At the MS2 level, RhCo [P-6m2] shows a net moment of 1.3 μB/atom.
According to PBEsol, Mo3Nb2Cr3N8 [Pm] (remark: not the ground state) has a net moment of 0.4 μB/atom.